Simulation summary

L10 PdCd; r2SCAN+rVV10; energy to give off solid Cd 0.76 eV per Cd atom